Ta5Mn4Co (P4/mmm); PBEsol; net magnetic moment 0.15 μB per atom
diiron carbide (I4/mcm), pressure: 4 GPa; LDA; net magnetic moment 0.97 μB per atom [expt.: Fe2C (χ, C2/c) at ambient pressure: saturation moment per atom = 1.17 μB]
Mn4FeIr3 (I4/mmm); BLYP+SOC; net magnetic moment 1.83 μB per atom
Rh2CoBi (I4/mmm); PBEsol; net magnetic moment 0.52 μB per atom